rev-vdW-DF2 predicts that IrO(CH$_{2}$CHCH$_{2}$)(ads) → Ir(CH$_{2}$CHCH$_{2}$)(ads) + O(ads) on the Ir(211) surface (remark: the barrier may be too low, as DFT didn't follow the whole path) has a transition-state Ir–O bond length for the bond being broken of 2.94 Å, a magnitude of the imaginary vibrational wavenumber at the saddle point, slab kept rigid of 84 cm-1, a total net Bader charge of the adsorbed species in the TS geometry of -0.56 e and an E$_{ZPE}$(TS) − E$_{ZPE}$(IS) of 0.02 eV.
ωB97M-V/C-PCM//B3LYP-D4 gives the reaction in water with HF and Si(OH)$_{3}$(OB(OH)$_{2}$) as reactants and B(OH)$_{3}$ and SiF(OH)$_{3}$ as products (solutes in molecular (undissociated) form, 1 M in pure water, implicit solvation only) (remark: ωB97M-V favors borates' fluorination far too much, to judge by measurements) a ΔG of reaction (25 °C) of -41.3 kJ mol⁻¹.
transition-state theory on rev-vdW-DF2//r2SCAN+rVV10 gives the reaction O-H* + Ru(EtCp)2 → O-Ru(EtCp)* + EtCpH (Ru(EtCp)2 = bis(ethylcyclopentadienyl)ruthenium) at a full inhibitor layer of bis(dimethylamino)dimethylsilane (bound by SiMe2(NMe2)2 + H* → SiC4H12N* + C2H7N; 2.0 per nm²) on amorphous TiO$_{2}$ surface with an OH density of 4.1 nm⁻² (surface cell area 1.46 nm², p = 10 Pa) (remark: not checked against measurements; one patch of a glass that a learned potential made; with estimated vibrations) an Arrhenius activation energy for product desorption into the gas phase at 250 °C of 0.65 eV and a log10 k in s⁻¹ for the product desorption step at 250 °C of 12.0.
r2SCAN meta-GGA predicts that cleavage on the (001) plane of HfSi2 [Cmcm] (C49 structure, axes c < a < b, cut between atomic planes 1.82 Å apart, with Hf and Si outermost on both sides) has an unrelaxed E$_{sep}$ (opening δ = 0.15 Å) of 0.126 J/m2, an unrelaxed E$_{sep}$ (opening δ = 0.3 Å) of 0.446 J/m2, an unrelaxed E$_{sep}$ (opening δ = 0.45 Å) of 0.879 J/m2, an unrelaxed E$_{sep}$ (opening δ = 0.52 Å) of 1.098 J/m2, an unrelaxed E$_{sep}$ (opening δ = 0.6 Å) of 1.347 J/m2 and an unrelaxed E$_{sep}$ (opening δ = 0.8 Å) of 1.910 J/m2.
HSE06 ΔSCF on r2SCAN+rVV10 geometries predicts that a surface Hf atom (bonded to 6 O, and to F of the adsorbate; 1.5 Å below the adsorbate-free surface's top heavy atom; one of 3 alike) beside the adsorbed product of the step O-H* + WF6 → O-WF5* + HF on hydroxylated m-HfO$_{2}$($\bar{1}$11) with terminal and bridging OH coverages of 2.3 and 2.3 nm⁻² (surface coverage 0.76 nm⁻²) (remark: its lab check passed, but had no case like this; its calibration, in a metal, may not carry over; the product may have lower forms; less sure for a transition metal in a compound) has a Hf 4f7/2 core-level binding energy (CLBE, from the surface's pre-adsorption vacuum level, aligned to one measured peak) of 21.62 eV.
LAK on r2SCAN geometries predicts that a Ga atom (bonded to 4 O; 3.59 Å from the defect) at an O vacancy holding two H (charge +2; as one H on metal and a hydroxyl; the missing O was bonded to 2 In, 1 Ga and 1 Zn; nearest metals Ga at 1.7 Å, In at 2.2 Å, Zn at 2.6 Å, In at 2.7 Å and Ga at 3.7 Å) in amorphous In-Ga-Zn oxide (In:Ga:Zn = 1:3:2) (remark: such values missed their lab check; a learned potential made the glass) has a ⁷¹Ga C_Q of -19.3 MHz.
BEEF-vdW on rescaled rev-vdW-DF2 geometries predicts that Ti in place of one Ir atom 4.4 Å below the Al/Ir-terminated IrAl(110) surface (remark: the same calculation in rev-vdW-DF2 missed its lab check on pure metals) has an E$_{f}$(Ti_Ir) with respect to solid Ti and Ir of 1.62 eV.
HSE06 on r2SCAN geometries gives an O atom (neighbours Ga at 1.84 Å (which has 4 O), Zn at 1.89 Å (3 O), In at 2.06 Å (5 O); 2.56 Å from the defect) at an O vacancy (charge +2; the missing O was bonded to 1 In and 3 Zn; nearest metals Zn at 2.2 Å, In at 2.4 Å, Zn at 2.8 Å, Ga at 3.0 Å and Zn at 3.0 Å) in a-In–Ga–Zn–O with cation ratio In:Ga:Zn = 1:3:6 (remark: such values missed their lab check; a learned potential made the glass) a ¹⁷O quadrupole coupling constant (C_Q) of 6.48 MHz and a η$_{Q}$ of 0.12.